HSE06 + one-dimensional multiphonon theory predicts that the O vacancy (VO) in ordered Hf0.5Zr0.5O2 in #7 (O site, 2 Hf + 2 Zr neighbours at a mean 2.19 Å, net moment 1 μB at charge +1 and 0 μB at charge 0, metastable form at charge +1) (remark: other routes probably dominate; such values missed their lab check badly, and real capture can be far faster) has a direct multiphonon capture cross-section at 300 K (electron capture at charge +1) of 2.9e-16 cm², a direct multiphonon capture cross-section at 150 K (electron capture at charge +1) of 2e-16 cm², a direct multiphonon capture cross-section at 450 K (electron capture at charge +1) of 5.1e-16 cm², a direct multiphonon capture coefficient at 300 K (electron capture at charge +1) of 2.5e-09 cm³/s and an activation energy of the capture cross-section near 300 K (electron capture at charge +1) of 0.03 eV.
HSE06 + one-dimensional multiphonon theory predicts that a substitutional As impurity at the Hf site (AsHf) in baddeleyite-type hafnium oxide (net spin moment: 1 μB for charge -4, 0 μB for charge -5) (remark: it has rearranged away from the named sites; one charge is never the lowest (negative U); the repulsion is overstated; such values missed their lab check badly, and real capture can be far faster) has a direct multiphonon capture cross-section at 300 K (electron capture at charge -4) of 1.4e-22 cm², a direct multiphonon capture cross-section at 150 K (electron capture at charge -4) of 1.2e-24 cm², a direct multiphonon capture cross-section at 450 K (electron capture at charge -4) of 1.3e-21 cm², a direct multiphonon capture coefficient at 300 K (electron capture at charge -4) of 1.3e-15 cm³/s and an activation energy of the capture cross-section near 300 K (electron capture at charge -4) of 0.16 eV.
r2SCAN + one-dimensional multiphonon theory with HSE06 coupling gives a substitutional Be impurity at the In site (BeIn) in bixbyite indium oxide (In site in a shell of 6 O, mean radius 2.19 Å, charge states 0 and -1 with net moments of 1 μB and 0 μB respectively) (remark: the same atoms are lower as another defect; the host also self-traps holes; from an extrapolated curve; near or past the s-wave limit, so it only shows fast capture; such values missed their lab check badly, and real capture can be far faster) a direct multiphonon capture cross-section at 300 K (hole capture at charge -1) of 1.5e-13 cm².
HISS + one-dimensional multiphonon theory with HSE06 coupling gives the Al–vacancy complex (AlGa–VO) in IGZO (InGaZnO4) in #10 (cation-ordered model, O sublattice site surrounded by 2 Ga + 2 Zn at 1.99 Å on average, spin moment 1 μB at charge +1 and 0 μB at charge 0, higher-energy local minimum at charge +1) (remark: one charge is never the lowest (negative U); the pair isn't bound at some charges; other routes probably dominate; such values missed their lab check badly, and real capture can be far faster) a direct multiphonon capture cross-section at 300 K (hole capture at charge 0) of 3.5e-21 cm².
HSE06 + one-dimensional multiphonon theory predicts that the Ag interstitial (Ag_i) in beta-silicon nitride in #176 (net spin moment: 1 μB for charge 0, 0 μB for charge -1) (remark: depends on where the coupling is taken; such values missed their lab check badly, and real capture can be far faster) has a direct multiphonon capture cross-section at 300 K (electron capture at charge 0) of 1.4e-15 cm², a direct multiphonon capture cross-section at 150 K (electron capture at charge 0) of 1.8e-15 cm², a direct multiphonon capture cross-section at 450 K (electron capture at charge 0) of 1.2e-15 cm², a direct multiphonon capture coefficient at 300 K (electron capture at charge 0) of 1.9e-08 cm³/s and an activation energy of the capture cross-section near 300 K (electron capture at charge 0) of -0.01 eV.
HSE06 + one-dimensional multiphonon theory gives a substitutional Pt impurity at the Ga site (PtGa) in CuAu-I ordered In0.5Ga0.5As (net spin moment: 1 μB for charge 0, 0 μB for charge -1) (remark: from an extrapolated curve; other routes probably dominate; such values missed their lab check badly, and real capture can be far faster) a direct multiphonon capture cross-section at 300 K (hole capture at charge -1) of 8.6e-16 cm², a direct multiphonon capture cross-section at 150 K (hole capture at charge -1) of 2.9e-17 cm², a direct multiphonon capture cross-section at 450 K (hole capture at charge -1) of 3.7e-15 cm², a direct multiphonon capture coefficient at 300 K (hole capture at charge -1) of 1.5e-08 cm³/s and an activation energy of the capture cross-section near 300 K (hole capture at charge -1) of 0.11 eV.
HSE06 + one-dimensional multiphonon theory predicts that an O self-interstitial (O_i) in sapphire (alumina) (net spin moment: 1 μB for charge -1, 0 μB for charge -2) (remark: one charge is never the lowest (negative U); other routes probably dominate; depends on where the coupling is taken; such values missed their lab check badly, and real capture can be far faster) has a direct multiphonon capture cross-section at 300 K (electron capture at charge -1) of 4.6e-22 cm², a direct multiphonon capture cross-section at 150 K (electron capture at charge -1) of 6e-23 cm², a direct multiphonon capture cross-section at 450 K (electron capture at charge -1) of 1.7e-21 cm², a direct multiphonon capture coefficient at 300 K (electron capture at charge -1) of 8.6e-15 cm³/s and an activation energy of the capture cross-section near 300 K (electron capture at charge -1) of 0.08 eV.
HISS + one-dimensional multiphonon theory with HSE06 coupling gives the Sn–vacancy complex (SnSi–VO) in alpha-quartz silica in #154 (net spin moment: 0 μB for charge 0, 1 μB for charge -1) (remark: such values missed their lab check badly, and real capture can be far faster) a direct multiphonon capture cross-section at 300 K (electron capture at charge 0) of 9.2e-15 cm².
DD-r2SCAN + one-dimensional multiphonon theory with HSE06 coupling gives a substitutional Rh impurity at the Zn site (RhZn) in wurtzite zinc oxide (net spin moment: 1 μB for charge +2, 2 μB for charge +1) (remark: from an extrapolated curve; such values missed their lab check badly, and real capture can be far faster) a direct multiphonon capture cross-section at 300 K (hole capture at charge +1) of 2.3e-17 cm².
DD-r2SCAN + one-dimensional multiphonon theory with HSE06 coupling predicts that Ga on Si's site next to a vacancy of C in 4H-SiC in P63mc (on the hexagonal site of Si and the quasi-cubic site of C, net spin 1 μB at charge 0 and 0 μB at charge -1, in a metastable form at charge 0) (remark: a lower electronic state was found; such values missed their lab check badly, and real capture can be far faster) has a direct multiphonon capture cross-section at 300 K (electron capture at charge 0) of 2.2e-16 cm².
r2SCAN + one-dimensional multiphonon theory with HSE06 coupling predicts that the C–vacancy complex (CSi–VSi) in zinc-blende Si0.5Ge0.5 (chemically ordered alloy, total spin moment of 1 μ_B in the -1 charge state and 0 μ_B in the -2 charge state) (remark: the spin is unsure; the same atoms are lower as another defect; from an extrapolated curve; such values missed their lab check badly, and real capture can be far faster) has a direct multiphonon capture cross-section at 300 K (electron capture at charge -1) of 4.2e-17 cm².
DD-r2SCAN + one-dimensional multiphonon theory with HSE06 coupling predicts that a substitutional In impurity at the Zr site (InZr) in monoclinic zirconia (net spin moment: 2 μB for charge +1, 1 μB for charge 0) (remark: the same atoms are lower as another defect; the host also self-traps holes; from an extrapolated curve; near or past the s-wave limit, so it only shows fast capture; such values missed their lab check badly, and real capture can be far faster) has a direct multiphonon capture cross-section at 300 K (hole capture at charge 0) of 4.2e-14 cm².
r2SCAN + one-dimensional multiphonon theory with HSE06 coupling gives the O vacancy (VO) in hafnon (hafnium silicate) (net spin moment: 0 μB for charge -2, 1 μB for charge -3) (remark: the spin is unsure; a lower electronic state was found; the repulsion is overstated; such values missed their lab check badly, and real capture can be far faster) a direct multiphonon capture cross-section at 300 K (electron capture at charge -2) of 2.8e-24 cm².
HSE06 + one-dimensional multiphonon theory gives the Ge interstitial (Ge_i) in silicon-I (net spin moment: 0 μB for charge 0, 1 μB for charge -1) (remark: one charge would lose its carrier to a band; such values missed their lab check badly, and real capture can be far faster) a direct multiphonon capture cross-section at 300 K (electron capture at charge 0) of 2.9e-15 cm², a direct multiphonon capture cross-section at 150 K (electron capture at charge 0) of 3.5e-15 cm², a direct multiphonon capture cross-section at 450 K (electron capture at charge 0) of 2.4e-15 cm², a direct multiphonon capture coefficient at 300 K (electron capture at charge 0) of 6.1e-08 cm³/s and an activation energy of the capture cross-section near 300 K (electron capture at charge 0) of -0.01 eV.
DD-r2SCAN + one-dimensional multiphonon theory with HSE06 coupling predicts that the Li–H complex (Li_Ga–H_i) in wurtzite gallium nitride (net spin moment: 1 μB for charge 0, 0 μB for charge -1) (remark: from an extrapolated curve; near or past the s-wave limit, so it only shows fast capture; such values missed their lab check badly, and real capture can be far faster) has a direct multiphonon capture cross-section at 300 K (hole capture at charge -1) of 5.3e-13 cm².
r2SCAN + one-dimensional multiphonon theory with HSE06 coupling predicts that the O vacancy (VO) in hexagonal lanthanum oxide (6-fold La-coordinated O site, mean distance 2.73 Å, total magnetic moment 0 μB for q = +2 and 1 μB for q = +1, metastable configuration for q = +2) (remark: other routes probably dominate; depends on where the coupling is taken; such values missed their lab check badly, and real capture can be far faster) has a direct multiphonon capture cross-section at 300 K (electron capture at charge +2) of 4.4e-17 cm².